Calculated properties

[DFT-HSE06] β-gallium oxide (C2/m, monoclinic), Zn–vacancy defect pair (Zn_Ga–Vac_O), charge 0, spin 1/2, on the O site with 3 Ga at a mean 1.91 Å and the Ga site with 6 O at a mean 2.00 Å, about C1 symmetry, nucleus: Ga with 5 O at 1.91 to 1.98 Å, 3.51 Å from the atom with the most spin (remark: this charge is never the stable one): e²qQ/h for ⁶⁹Ga = 31.3 MHz, EFG asymmetry parameter η = 0.13, ∫(ρ↑ − ρ↓) dV over the atom's Voronoi cell = 0.065 electrons, s-projected spin magnetization within the atom's PAW sphere = 0.004 electrons, local p-channel spin population (PAW-sphere projection) = 0.007 electrons, d-orbital spin population in the atom's PAW sphere = 0.005 electrons
[DFT-r2SCAN] amorphous In-Ga-Zn oxide (In:Ga:Zn = 1:2:1), O atom (bonded to 2 Ga and 1 Zn; 2.45 Å from the defect) at an O vacancy holding two H (charge 0; as two H on metals; the missing O was bonded to 2 Ga and 1 Zn; nearest metals Zn at 1.7 Å, Ga at 1.9 Å, Ga at 2.1 Å, Ga at 3.1 Å and Zn at 3.3 Å) (remark: not checked against measurements; a learned potential made the glass; with the core hole its sign may differ): initial-state chemical shift of the O 1s binding energy from its mean in the defect-free film = -0.69 eV, initial-state O 1s core-level binding energy shift relative to the same atom in the defect-free structure = 0.04 eV
[r2SCAN+rVV10] hydroxylated monoclinic ZrO2(001) (7.5 nm⁻² bridging OH), etch step *Zr + *OH + HI(g) → *Zr-I + H2O(g) (HI turning OH into H2O), 1.07 nm² surface cell (remark: not checked against measurements): E_ads of the reactant (negative if bound) = -0.46 eV, relative energy of the separated products (separated reactants = 0) = 0.21 eV, energy of reaction from infinitely separated reactants to surface-bound products prior to desorption = -1.03 eV, energy required to desorb the volatile reaction product = 1.24 eV
[DFT-PBEsol] α-cristobalite SiO2(101) with 4.9 single silanols per nm², band of the O-H stretch of hydrogen-bonded OH bonded to Si (one mode per cell) at the reacting site before the step Zr-O-H* + Hf(NMe2)4 → Zr-O-Hf(NMe2)3* + HNMe2 (earlier: ZrCl4 binds at O-H and loses Cl as HCl, then H2O replaces the grafted group's Cl with OH, releasing HCl (three times)), 1.6 nm² cell (remark: not checked against measurements): infrared intensity per cell for polarization perpendicular to the surface = 290 km/mol